{"compound": "Ti2Ga", "space_group": "P63/mmc", "method": "r2SCAN meta-GGA", "maximum on-site magnetic moment [μ_B]": 1.11, "Js [T]": 0.23, "magnitude of the spin polarisation of the Fermi-level density of states [%]": 56, "lowest energy among non-FM spin configurations, referenced to FM [meV per magnetic atom]": 30}
{"compound": "IrPSe", "space_group": "P2₁3", "method": "HSE06+D3", "average volume per atom [Å³/atom]": 15.7}
{"compound": "Ni₃Sr₂", "space_group": "P3̄m1", "system": "double counting: fixed, kelvin: 600", "method": "PBEsol+DMFT at 600 K with a fixed double counting", "relative DMFT spectral weight of the magnetic ions at the poorer gap edge (taken as 0 for no gap or a gap set by a wide band) [%]": 0.0}
{"compound": "YPdGe2", "space_group": "Cmcm", "method": "r2SCAN meta-GGA", "formation enthalpy [eV/atom]": -0.76}
{"compound": "Ga₈Eu₃", "space_group": "Immm", "method": "DFT (PBE)", "ρ [g/cm3]": 6.85, "signed distance to the hull of all other phases (positive above) [meV atom⁻¹]": 2, "cohesive energy [eV/atom]": 2.95, "DOS at EF [per eV per atom]": 0.74}
{"compound": "TaEuCN", "space_group": "R3m", "method": "r2SCAN meta-GGA", "average volume per atom [Å³/atom]": 13.2}
{"compound": "FeMnRbCl₆", "space_group": "Pmmm", "method": "r2SCAN+U+rVV10", "formation enthalpy [eV/atom]": -1.47}
{"compound": "Mo₂Cu₃Cl₉", "space_group": "Cm", "method": "r2SCAN+rVV10", "magnetization M [μ_B/atom]": 0.00}